Calculations on gallium orthophosphate [C2] (gap: HSE06, wavelength: 589, thickness: 500) with r2SCAN with independent particles and HSE06's gap, at 589 nm yield a refractive index at 589 nm, if that lies below the direct gap of 1.47 and a birefringence at 589 nm, if that lies below the direct gap of 0.007.

Calculations on Li2SrAs2 [I4/mmm] with HSE06 with spin-orbit coupling yield an excess of the least direct gap over the band gap by HSE06 with spin-orbit coupling of 0.70 eV and a narrowing of HSE06's band gap by spin-orbit coupling of 0.00 eV.

With r2SCAN, we obtain for BaLaHg4 [P6/mmm] a shear modulus of 13 GPa and a Young's modulus of 36 GPa.

Calculations on lithium magnesium nitride [Pnma] with r2SCAN yield a bulk modulus of 104 GPa.